crystal  symmetry  method  heat of formation [eV atom⁻¹]
Na3Ti2CoO6  #12  DFT-PBEsol  -2.25
ScHf3Zr2  #189  rev-vdW-DF2  -0.02
Sn2Si7C  #160  DFT-HSE06  0.25
MgPtCu4  #216  DFT-r2SCAN  -0.21